{"formula": "(110) surface of molybdenum, initially bare, with 4.8 fluorine atoms added per square nanometer", "case": "recoil ejection of MoF2 from the surface, outward normal recoil on the MoF2 moiety as a whole, bridging ligands shared with neighbours included, surface coordination 10 Mo-Mo/4 F-Mo, Mo 1.37 Å down from the highest atom, 0.84 nm² surface cell, 0 K, 10.04 eV, one trajectory", "xc": "r2SCAN molecular dynamics", "magnetic moment within the MoF2's atomic spheres (at 14.84 fs) [μB]": 0.00, "magnetic moment within the MoF2's atomic spheres (at 30.23 fs) [μB]": 1.89, "magnetic moment within the MoF2's atomic spheres (at 50.04 fs) [μB]": 2.55, "magnetic moment within the MoF2's atomic spheres (at 69.48 fs) [μB]": 2.88, "magnetic moment within the MoF2's atomic spheres (at 95.64 fs) [μB]": 3.02, "magnetic moment within the MoF2's atomic spheres (at 125.06 fs) [μB]": 3.07}